formula & system & functional & remark & ground-state q$_{Bader}$(Pd) [e] & final-state partial charge on Pd from Bader analysis, including the charge of the core hole [e] & spread of initial-state Pd 3d5/2 binding-energy shifts over like sites (maximum minus minimum) [eV] \\
\hline
pristine Pd(111) & surface Pd atom (bonded to 9 Pd, and to C of the adsorbate; 0.2 Å above the adsorbate-free surface's top heavy atom; one of 5 alike) beside reacted Mo(CO)6 (split into C5MoO5 (on Pd) and CO (on Pd)), coverage 0.95 per nm² & r2SCAN on r2SCAN+rVV10 geometries & other products may be lower & -0.01 & 0.19 & 0.18 \\